Calculated properties

[HSE06 on r2SCAN geometries] SiC in F-43m, S on C's site at the C core of the 30° Shockley partial, Burgers vector 1/6⟨112⟩, line along ⟨110⟩, glide plane (111), core structure: glide set, with its core atoms paired along the line, one defect per 12.3 Å of line (remark: not checked against measurements): thermodynamically stable defect charge state at the core, midgap Fermi level = 1 e, thermodynamically stable defect charge state in bulk, midgap Fermi level = 2 e, (+2/+1) transition level above the bulk valence band maximum for the defect at the dislocation core = 0.90 eV, (+1/0) transition level above the bulk valence band maximum for the defect at the dislocation core = 1.31 eV